Computed values

a learned potential predicts that Zn3PF3 in Pm-3m has an energy of the lowest competing structure from a structure search relative to this crystal (both relaxed with an MLIP only) of -159 meV atom⁻¹.